Calculated properties

Compound; Case; Theory; Remark; Electronic contribution to the reaction energy [eV]; Gibbs free energy of reaction at 200 °C and 1 bar partial pressure of each gas [eV]; Gibbs free energy of reaction at 300 °C and 1 bar partial pressure of each gas [eV]; Gibbs free energy of reaction at 400 °C and 1 bar partial pressure of each gas [eV]
reaction 2 NiCp(NO)(g) + 5 [Al(CH3)2Cl]2(g) + 25/2 H2(g) → Ni2Al3(s) + 2 AlCp(g) + 5 Al(CH3)Cl2(g) + 15 CH4(g) + 2 NH3(g) + 2 H2O(g); -; r²SCAN+rVV10//rev-vdW-DF2; this method missed its lab check, putting depositions too far uphill; -11.24; -13.73; -14.60; -15.39
reaction ScCp3(g) + 1/2 Si2H6(g) → ScSi(s) + 3 CpH(g); -; r²SCAN+rVV10//rev-vdW-DF2; this method missed its lab check, putting depositions too far uphill; 1.62; 0.56; 0.33; 0.10
reaction Ir(MeCp)(chd)(g) + 12 H2O(g) → Ir(s) + C6H6(g) + 6 CO2(g) + 33/2 H2(g); chd: 1,3-cyclohexadiene; RPBE//rev-vdW-DF2; this method missed its lab check, putting depositions too far uphill; 4.09; -4.34; -5.49; -6.68
reaction Ti(C6H6)2(g) + 2 SiH4(g) → TiSi2(s) + C6H6(g) + 3 C2H4(g) + H2(g); -; r²SCAN+rVV10//rev-vdW-DF2; this method missed its lab check, putting depositions too far uphill; -1.23; -2.38; -2.68; -2.98
reaction Cu(hfac)2(g) + 2 Al(CH3CH(CH2)CH3)3(g) → CuAl2(s) + 3/2 CF3CHCHC(CF3)O(g) + 6 CH3C(CH2)CH3(g) + 5/2 CO(g) + H2(g) + 3 HF(g); hfac: hexafluoroacetylacetonate; rev-vdW-DF2; this method missed its lab check, putting depositions too far uphill; 4.39; -4.88; -6.63; -8.37
net deposition reaction MoI4 (g) + 4 SiH4 (g) -> MoSi2 (s) + 2 SiI2 (g) + 8 H2 (g); -; optB88-vdW//rev-vdW-DF2; this method missed its lab check, putting depositions too far uphill; -0.35; -3.32; -3.87; -4.44
net deposition reaction HfF4 (g) + 8 SiH3Cl (g) -> HfSi2 (s) + 4 SiCl2 (g) + 2 SiF2 (g) + 12 H2 (g); -; optB88-vdW//rev-vdW-DF2; this method missed its lab check, putting depositions too far uphill; 7.80; 2.00; 0.93; -0.16
reaction Rh(MeCp)(chd)(g) + 53/2 N2O(g) → Rh(s) + 12 CO2(g) + 5 H2(g) + 53/2 N2(g) + 5/2 H2O(g); chd: 1,3-cyclohexadiene; rev-vdW-DF2; this method missed its lab check, putting depositions too far uphill; -60.88; -75.63; -78.28; -80.99
reaction Zr(CH3O)(MeCp)2(CH3)(g) + 2 SiH2Cl2(g) → ZrSi2(s) + MeCpH(g) + cyclo[C(CH2)CHCHCHCH](g) + 1/2 C2H4(g) + HCHO(g) + H2(g) + 4 HCl(g); MeCpH: 1-methylcyclopentadiene; optB88-vdW//rev-vdW-DF2; this method missed its lab check, putting depositions too far uphill; 7.88; 3.87; 3.14; 2.41
the reaction MoF5(g) + 5 Al(CH3)3(g) → Mo(s) + 5 Al(CH3)2F(g) + 5/2 C2H6(g); -; rev-vdW-DF2; this method missed its lab check, putting depositions too far uphill; -8.12; -8.40; -8.50; -8.60
deposition of solid W from gaseous W(CH3)6 and O3 by W(CH3)6 + 12 O3 → W + 6 CO2 + 9 H2 + 12 O2, with all other species gaseous; -; RPBE//rev-vdW-DF2; this method missed its lab check, putting depositions too far uphill; -41.78; -51.50; -53.27; -55.02
reaction HfSi(s) + SiH4(g) → HfSi2(s) + 2 H2(g); -; rev-vdW-DF2; not checked against measurements; -0.30; -0.83; -0.92; -1.03
the reaction TaH3Cp2(g) + 3 SiH2Cl2(g) → TaSi2(s) + SiCl2(g) + 5 C2H2(g) + 5/2 H2(g) + 4 HCl(g); -; optB88-vdW//rev-vdW-DF2; this method missed its lab check, putting depositions too far uphill; 14.62; 7.97; 6.72; 5.47
reaction NiCp2(g) + HCHO(g) → Ni(s) + 2 CpH(g) + CO(g); -; rev-vdW-DF2; this method missed its lab check, putting depositions too far uphill; -0.50; -1.25; -1.39; -1.54
reaction Co(CH2CHCH2)(CO)3(g) + 1/2 CH3CH2OH(g) → Co(s) + 3/2 CH2CCH2(g) + 1/2 CH3CHO(g) + 3/2 CO2(g); -; RPBE//rev-vdW-DF2; this method missed its lab check, putting depositions too far uphill; 1.06; -0.39; -0.66; -0.92